Calculated properties

the gas-phase reaction NiCp(allyl) → NiCp + allyl was studied in PBE0-D3(BJ), where its shortest Ni-C distance to the leaving ligand in the reactant equals 1.918 Å, its longest Ni-C bond length to the leaving ligand in the reactant equals 1.974 Å, its total Wiberg-Mayer bond order to the leaving ligand equals 1.35, its QTAIM charge of the leaving ligand in the reactant equals -0.21 e and its De to unrelaxed fragments equals 356 kJ/mol.